First-principles data

gallium(II) selenide (Fm-3m)
functional: r2SCAN+D3(BJ)
density of states within about 0.2 eV of the Fermi level: 0.391 states/eV per atom
mean Fermi velocity: 10.13 10⁵ m/s
energy relative to the P-6m2 structure: 267.3 meV/atom

Cu$_{3}$Ni (Cmmm)
functional: LDA
density of states within about 0.2 eV of the Fermi level: 0.504 states/eV per atom
mean Fermi velocity: 5.525 10⁵ m/s

cubic rhenium trioxide (Pm-3m), ε = +2% along [001], all other strain components zero
functional: PBEsol
remark: doubtful
density of states within about 0.2 eV of the Fermi level: 0.228 states/eV per atom

Nb$_{5}$Te$_{4}$ (I4/m)
functional: PBEsol
density of states within about 0.2 eV of the Fermi level: 0.592 states/eV per atom

ZrHfCN (R3m), (0001) plane strained biaxially by -2.25%, remaining dimensions unchanged
functional: PBEsol
density of states within about 0.2 eV of the Fermi level: 0.238 states/eV per atom
mean Fermi velocity: 8.550 10⁵ m/s
energy relative to the unstrained cell: 25.24 meV/atom
mean in-plane stress, positive in tension: -15.69 GPa

ordered Hf$_{0.75}$Ti$_{0.25}$N (Pmm2), under uniaxial strain of -2.25% in the [001] direction
functional: SCAN
density of states within about 0.2 eV of the Fermi level: 0.283 states/eV per atom

NiTi$_{3}$Si$_{4}$ (Pm)
functional: WC
density of states within about 0.2 eV of the Fermi level: 0.479 states/eV per atom

CSi$_{7}$ (R3), under biaxial strain of -0.8% in the (0001) plane
functional: GFN1-xTB (tight binding)
density of states within about 0.2 eV of the Fermi level: 0.154 states/eV per atom
energy relative to the unstrained cell: 1.228 meV/atom
mean in-plane stress, positive in tension: -1.375 GPa

HfTiSe2Te2, sheet
functional: PBE
remark: doubtful
density of states within about 0.2 eV of the Fermi level: 0.261 states/eV per atom

NiPtMn$_{2}$ (Pmmm), under biaxial strain of +0.5% in the (001) plane
functional: PBEsol
remark: doubtful
density of states within about 0.2 eV of the Fermi level: 1.319 states/eV per atom
mean Fermi velocity: 2.163 10⁵ m/s

MnP-type platinum silicide, under biaxial strain of -3.6% in the (001) plane
functional: PBEsol
remark: doubtful: the k-mesh, or the interpolation on it, may be too coarse
density of states within about 0.2 eV of the Fermi level: 0.246 states/eV per atom

LiHfGe (I4/mmm)
functional: vdW-DF2
density of states within about 0.2 eV of the Fermi level: 0.357 states/eV per atom

Mn2CoCuSb2 (P-4m2), +3% biaxial strain in the (100) plane, other dimensions held
functional: PBEsol
density of states within about 0.2 eV of the Fermi level: 0.308 states/eV per atom
spin polarisation near the Fermi level: 88.78 %
largest spin moment on one atom: 3.670 μB
energy relative to the unstrained cell: 22.24 meV/atom
mean in-plane stress, positive in tension: 6.683 GPa

ReZrS$_{4}$ (P-6m2), under biaxial strain of +0.5% in the (0001) plane
functional: vdW-DF
density of states within about 0.2 eV of the Fermi level: 0.513 states/eV per atom

RhSi (P21/c), -3.6% uniaxial strain along [001], other dimensions held
functional: PBE
remark: doubtful: the average over energy may be far from the value at the Fermi level itself, and can even change the other way
density of states within about 0.2 eV of the Fermi level: 0.079 states/eV per atom

CaTe$_{3}$ (P4/mmm)
functional: LDA
remark: doubtful
density of states within about 0.2 eV of the Fermi level: 0.284 states/eV per atom

La2FeAlO6 (R-3), +0.8% biaxial strain in the (0001) plane
functional: PBEsol
remark: doubtful: the run may have ended in a false, metastable or unconverged electronic or spin state
density of states within about 0.2 eV of the Fermi level: 0.530 states/eV per atom
spin polarisation near the Fermi level: -99.99 %
largest spin moment on one atom: 0.888 μB

ordered In$_{0.5}$Ga$_{0.5}$FeO$_{3}$ (P-3m1), spin-unpolarized
functional: LDA
density of states within about 0.2 eV of the Fermi level: 0.921 states/eV per atom

hcp Cu (P63/mmc), +1.2% biaxial strain in the (11-20) plane
functional: PBE
density of states within about 0.2 eV of the Fermi level: 0.329 states/eV per atom
mean Fermi velocity: 9.554 10⁵ m/s
mean in-plane stress, positive in tension: 2.391 GPa

ordered Zr$_{0.25}$Ti$_{0.75}$Si (Pmmm)
functional: WC
density of states within about 0.2 eV of the Fermi level: 0.562 states/eV per atom

InAg (P-6m2), under uniaxial strain of +1.5% in the [11-20] direction
functional: PBE
density of states within about 0.2 eV of the Fermi level: 0.317 states/eV per atom
mean Fermi velocity: 10.99 10⁵ m/s
energy relative to the unstrained cell: 0.614 meV/atom
uniaxial stress, positive in tension: 0.603 GPa

CoMo (R-3m)
functional: PBE
remark: not the ground state
density of states within about 0.2 eV of the Fermi level: 1.245 states/eV per atom
mean Fermi velocity: 4.159 10⁵ m/s
spin polarisation near the Fermi level: -8.33 %
largest spin moment on one atom: 0.641 μB
Drude plasma energy (mean over directions): 7.325 eV
Drude plasma energy (in the basal plane): 7.727 eV

Sn4Si3C (Pm)
functional: PBE
density of states within about 0.2 eV of the Fermi level: 0.297 states/eV per atom

Au7GeSi (P3m1)
functional: PW91
density of states within about 0.2 eV of the Fermi level: 0.312 states/eV per atom

TiScO$_{3}$ (Pm-3m), at p = 4 GPa
functional: LDA
density of states within about 0.2 eV of the Fermi level: 0.468 states/eV per atom

Ti$_{2}$ZrN$_{3}$ (Immm)
functional: PBE
density of states within about 0.2 eV of the Fermi level: 0.430 states/eV per atom

Ti$_{3}$LaSi$_{4}$ (Pm), under biaxial strain of -1.2% in the (010) plane
functional: revTPSS
density of states within about 0.2 eV of the Fermi level: 0.567 states/eV per atom

WTaSe$_{4}$, 2D slab
functional: r2SCAN
density of states within about 0.2 eV of the Fermi level: 0.486 states/eV per atom

Sn$_{2}$Ni$_{2}$La (I4/mmm)
functional: rev-vdW-DF2
density of states within about 0.2 eV of the Fermi level: 0.806 states/eV per atom

Ni$_{2}$PdPtGe$_{4}$ (Pm), under biaxial strain of -1% in the (001) plane
functional: PBEsol
density of states within about 0.2 eV of the Fermi level: 0.290 states/eV per atom
energy relative to the unstrained cell: 2.241 meV/atom
mean in-plane stress, positive in tension: -2.355 GPa

CoRuSi$_{4}$ (R-3m)
functional: WC
density of states within about 0.2 eV of the Fermi level: 0.329 states/eV per atom

SnCuAuAg (P3m1), (0001) plane strained biaxially by -3%, remaining dimensions unchanged
functional: r2SCAN
density of states within about 0.2 eV of the Fermi level: 0.370 states/eV per atom
mean Fermi velocity: 9.710 10⁵ m/s
mean in-plane stress, positive in tension: -6.670 GPa